Simulation summary

With r2SCAN+rVV10, we obtain for the band of the Si-O stretch of OH bonded to Si (mixed with the bend of OH bonded to Si; motion of the slab's own bonds; one mode per cell) at the reacting site after the step O-HfCl3* + H → O-HfCl2* + HCl (earlier: HfCl4 binds at O-H and loses Cl as HCl) on (101)-oriented alpha-cristobalite SiO₂ with 4.9 Q3 Si-OH surface sites per nm² (supercell cross-section 1.6 nm²) (remark: the product may have lower forms) a mean length of the stretching bonds of 1.639 Å and a Cartesian force constant between the bond's two atoms (along the bond) of 25.0 eV/Å². With transition-state theory on CCSD(T)//PBE0-D3(BJ), we obtain for the gas-phase reaction AlMe2(tBu) → AlHMe2 + Me2C=CH2 (remark: not checked against measurements) a log10 of the high-pressure rate constant in s⁻¹ (200 °C) of -2.4, a log10 of the high-pressure rate constant in s⁻¹ (300 °C) of 0.2 and a log10 of the high-pressure rate constant in s⁻¹ (400 °C) of 2.1.